* amorphous Ga2O3, O atom (of those within 4 Å) whose 1s level changes most at an O vacancy holding one H (charge -1; with two electrons trapped on metals): r2SCAN ΔSCF (remark: not checked against measurements; a learned potential made the glass; some sites aren't minima in HSE06; some sites include a lasting rearrangement of the glass) O 1s binding energy shift scatter (1σ, 27 sites) 0.51 eV
* a-GaZnO (Ga:Zn = 5:1), hydroxyl's O at interstitial H (charge -1; with two electrons trapped on metals): LAK ΔSCF on r2SCAN geometries (remark: a learned potential made the glass; some sites may ionize in a larger cell; some sites aren't minima in HSE06; most sites include a lasting rearrangement of the glass) O 1s binding energy shift scatter (1σ, 36 sites) 0.48 eV
* amorphous Ga-Zn oxide (Ga:Zn = 1:5), O atom (of those within 4 Å) whose 1s level changes most at an O vacancy (charge +2): LAK ΔSCF on r2SCAN geometries (remark: not checked against measurements; a learned potential made the glass; some sites include a lasting rearrangement of the glass) O 1s binding energy shift scatter (1σ, 29 sites) 0.46 eV
* a-InGaO (In:Ga = 1:2), O atom (of those within 4 Å) whose 1s level changes most at interstitial H (charge -1): r2SCAN ΔSCF (remark: not checked against measurements; a learned potential made the glass; some sites include a lasting rearrangement of the glass; most sites probably have a lower form) O 1s binding energy shift scatter (1σ, 32 sites) 0.52 eV
* amorphous In-Ga-Zn-O (In:Ga:Zn = 1:1:2), O atom (of those within 4 Å) whose 1s level changes most at an O vacancy holding one H (charge +1): LAK ΔSCF on r2SCAN geometries (remark: not checked against measurements; a learned potential made the glass; some sites include a lasting rearrangement of the glass) O 1s binding energy shift scatter (1σ, 24 sites) 0.50 eV
* low-density amorphous InGaZnO₄ (4.75 g/cm³), O atom (of those within 4 Å) whose 1s level changes most at an O vacancy (charge +2): r2SCAN ΔSCF (remark: not checked against measurements; a learned potential made the glass; some sites aren't minima in HSE06; some sites include a lasting rearrangement of the glass) O 1s binding energy shift scatter (1σ, 36 sites) 0.35 eV
* amorphous In-Ga-Zn-O (In:Ga:Zn = 1:3:6), O atom (of those within 4 Å) whose 1s level changes most at an O vacancy (charge +2): HSE06 ΔSCF on r2SCAN geometries (remark: not checked against measurements; a learned potential made the glass; some sites aren't minima in HSE06; most sites include a lasting rearrangement of the glass) O 1s binding energy shift scatter (1σ, 37 sites) 0.56 eV
* a-InGaO (In:Ga = 1:5), hydroxyl's O at an O vacancy holding two H (charge +2): HSE06 ΔSCF on r2SCAN geometries (remark: a learned potential made the glass; some sites include a lasting rearrangement of the glass) O 1s binding energy shift scatter (1σ, 9 sites) 0.46 eV